Calculated properties

formula & symmetry & functional & result & experimental value \\
\hline
famatinite-type In₃GaAs₄ & - & r2SCAN & D_calc 5.498 g/cm^3; mean nearest-neighbour (NN) spacing 2.535 angstrom; lattice parameter a 6.000 angstrom; lattice parameter c 11.98 angstrom; average distance from the As site to its 4 nearest neighbors 2.599 angstrom & - \\
HgF2 & Fm-3m & r2SCAN & D_calc 9.207 g/cm^3; mean nearest-neighbour (NN) spacing 2.409 angstrom; lattice parameter a 5.563 angstrom; Hg–neighbour distance averaged over the 8 closest atoms 2.409 angstrom & a = 5.54 Å (fluorite type) \\
Ba₃Ca₃Se₅S & Cm & r2SCAN & D_calc 4.337 g/cm^3; mean nearest-neighbour (NN) spacing 3.044 angstrom; lattice parameter a 7.647 angstrom; lattice parameter b 13.24 angstrom; lattice parameter c 7.688 angstrom; β angle of the conventional unit cell 109.4 degrees & - \\
SnTi3C2Ge2 & Pmm2 & PBEsol & D_calc 5.002 g/cm^3; mean nearest-neighbour (NN) spacing 2.165 angstrom; lattice parameter a 3.310 angstrom; lattice parameter b 3.347 angstrom; lattice parameter c 12.93 angstrom; average distance from the Ti site to its 2 nearest neighbors 1.972 angstrom & - \\